{"formula": "hexagonal molybdenum mononitride (MoN)", "sg": "P6₃/mmc, no. 194", "case": "evaluated at temperature T = 300 K", "xc": "r2SCAN", "phonon frequency below which 50% of the heat is carried [cm^-1]": 148, "phonon frequency below which 90% of the heat is carried [cm^-1]": 241}